We ran r2SCAN meta-GGA on interstitial H in a non-crystalline In-Ga-Zn mixed oxide (In:Ga:Zn = 2:1:1 by moles of metal) (q = -1, H attached to an O that binds Zn at 2.13 Å, In at 2.26 Å and In at 2.31 Å, with the second-nearest O 1.58 Å from H) (remark: a learned potential made the glass; this method's wavenumbers just missed their lab check) and found that its harmonic O-H stretch wavenumber is 2723 cm-1, its O-H bond length is 1.017 Å and its Bader charge of H is 0.61 e. We ran r2SCAN meta-GGA on a-InGaZnO4 with interstitial H (hydroxyl O bridging Ga at 1.96 Å, Zn at 2.07 Å and In at 2.55 Å, 1.61 Å between H and the next-closest O, defect in the -1 state) (remark: a learned potential made the glass; this method's wavenumbers just missed their lab check) and found that its harmonic O-H stretch wavenumber is 2984 cm-1, its O-H bond length is 1.000 Å and its Bader charge of H is 0.62 e. When interstitial H in a non-crystalline In-Ga-Zn mixed oxide (In:Ga:Zn = 2:2:1 by moles of metal) (charge -1 (hydroxyl), O–In bond lengths 2.08, 2.26 and 2.59 Å, H to next O 1.78 Å) is calculated with r2SCAN meta-GGA (remark: a learned potential made the glass; this method's wavenumbers just missed their lab check), the harmonic O-H stretch wavenumber is 3305 cm-1, the O-H bond length is 0.986 Å and the Bader charge of H is 0.61 e. We ran r2SCAN meta-GGA on a-Ga2O3 with interstitial H (charge state q = -1, hydroxyl with r(O–Ga) = 1.87, 1.96 Å and r(H···O) = 1.86 Å to the next O) (remark: a learned potential made the glass; this method's wavenumbers just missed their lab check) and found that its harmonic O-H stretch wavenumber is 3304 cm-1, its O-H bond length is 0.986 Å and its Bader charge of H is 0.64 e.